gaseous Sn(OH)(dmap), name: (1-dimethylamino-2-propoxo)(hydroxo)tin | PBE0-D3(BJ)//ωB97X-D3(BJ) (remark: not checked against measurements; the ion is at best metastable; a dipole-bound anion wouldn't show in this basis) | EA (adiabatic, to the rearranged anion): 0.06 eV
gaseous BH(OH2), name: aquahydridoboron | r2SCAN-D4//ωB97X-D3(BJ) (remark: not checked against measurements; a structure keeps a stray imaginary mode; the neutral has a lower form; more diffuse functions might bind the anion more) | AEA to a weakly bound anionic complex of fragments: 3.96 eV